r²SCAN+rVV10 with HSE06 band edges run on Ag2SnSe3 (silver tin selenide) [Imm2, no. 44], Sn vacancy, in the growth that favours it most finished: formation energy at the VBM for charge state +2 = 2.47 eV, formation energy at the VBM for charge state 0 = 1.47 eV, formation energy at the VBM for charge state -1 = 2.00 eV, formation energy at the VBM for charge state -2 = 2.50 eV